When tetragonal UMg₂Rh₅ (I4/mmm, no. 139) is calculated with r2SCAN, the theoretical density is 10.85 g cm⁻³, the signed distance to the hull of all other phases (positive above) is 0 meV per atom, the cohesive energy Ec is 5.12 eV/atom and the DOS at EF is 0.55 per eV per atom.